We ran AM05 on the wurtzite-derived ZnSiN2(100) surface (13.1 Å film) and found that its EA is 3.3 eV.

When the LN-type ZnSnO3(11-20) surface (5.4 Å film) is calculated with DFT (PBE), the EA is 5.6 eV.

We ran DFT-LDA on a sheet of CdCl2 (R-3m) (3 layers) and found that its EA is 4.8 eV.

We ran HSE06 hybrid DFT on a two-dimensional structure of CdHfCl6 (#146) (3 layers) (remark: doubtful: the reference from which the result counts may be unsound) and found that its EA is 3.9 eV.

We ran DFT (PBEsol) on the NaCl-type MgSe(110) surface (7.8 Å film) and found that its EA is 3.8 eV.

When the zinc blende BN(110) surface (5.1 Å film) is calculated with HSE06 hybrid DFT, the EA is 3.4 eV. In experiments on BN (cubic, F-43m), the electron affinity is -0.3 eV.

When the alpha-quartz GeO2(0001) surface (#152) (9.6 Å film) is calculated with HSE06 hybrid DFT, the EA is 4.5 eV.

We ran r2SCAN meta-GGA on the BaAg2SnSe4(001) surface (#23) (12.9 Å film) and found that its EA is 4.1 eV.

We ran DFT (PBEsol) on the zinc blende InN(110) surface (10.6 Å film) and found that its EA is 4.9 eV. Experiment gives InN (P63mc) an electron affinity of 5.8 eV (approximate value).

When the (010) surface of MgCd3O4 (Cm) (7.1 Å film) is calculated with DFT (PBE), the EA is 4.7 eV.

When a neutral missing hydrogen atom in a sheet of Si3H (32-atom cell) is calculated with vdW-DF2 (remark: doubtful), the EA is 4.5 eV.

We ran r2SCAN meta-GGA on a sheet of In2SeS (P63mc) (1 layer) (remark: doubtful) and found that its EA is 4.4 eV.